First-principles data

With DFT (PBEsol), we obtain for Ru₆NbTi₅ [Immm] a lowest optical phonon at the zone centre (negative if imaginary) of 144.7 cm⁻¹.
With DFT (LDA), we obtain for the CuPdSr₂As₂ (11-20) surface [P-6m2] (8.4 Å thick film) a density of states within about 0.2 eV of the Fermi level of 0.589 states/eV per atom.